{"compound": "amorphous SiO2 at a free-OH density of 1.4 nm⁻²", "system": "reaction Si* + 2 Al(C2H5)3(g) → [2 Al in Si's place, with 2 C2H5 adsorbed]* + Si(C2H5)4(g) at a top Si atom (originally bonded to 4 O), cell area 1.45 nm²", "method": "rev-vdW-DF2//r2SCAN+rVV10", "remark": "not checked against measurements; a state may be metastable; another Si also takes a fifth neighbour, which the equation doesn't show; one patch of a glass that a learned potential made; the site is in a strained three-membered ring; the surface is metastable, as it has a lower form", "conversion energy ΔE_conv [eV]": -5.08}
{"compound": "clean Cu2O(111) slab", "system": "reaction Cu* + MoF6(g) → [1 Mo in Cu's place, with 5 F adsorbed]* + CuF(g) at a top Cu atom (originally bonded to 1 O), cell area 1.24 nm²", "method": "RPBE//r2SCAN+rVV10", "remark": "not checked against measurements; another spin state is close in energy; its electronic state is in doubt; the new atom lies far from the old one's site", "conversion energy ΔE_conv [eV]": 0.89}
{"compound": "clean (110) facet of rutile-structured SnO2", "system": "reaction Sn* + 2 Al(C2H5)3(g) → [2 Al in Sn's place, with 2 C2H5 adsorbed]* + Sn(C2H5)4(g) at a top Sn atom (originally bonded to 5 O), cell area 1.29 nm²", "method": "rev-vdW-DF2//r2SCAN+rVV10", "remark": "not checked against measurements; a state may be metastable; sensitive to the slab's thickness", "conversion energy ΔE_conv [eV]": -8.00}
{"compound": "clean CoO(100) slab", "system": "reaction Co* + SiF4(g) → [1 Si in Co's place, with 2 F adsorbed]* + CoF2(g) at a top Co atom (originally bonded to 5 O), cell area 1.42 nm²", "method": "RPBE//r2SCAN+rVV10", "remark": "not checked against measurements; its electronic state is in doubt", "conversion energy ΔE_conv [eV]": 1.91}
{"compound": "clean Cr2O3(01-12) slab", "system": "reaction Cr* + MoF6(g) → [1 Mo in Cr's place, with 3 F adsorbed]* + CrF3(g) at a top Cr atom (originally bonded to 5 O), cell area 1.32 nm²", "method": "rev-vdW-DF2//r2SCAN+rVV10", "remark": "not checked against measurements", "conversion energy ΔE_conv [eV]": -0.50}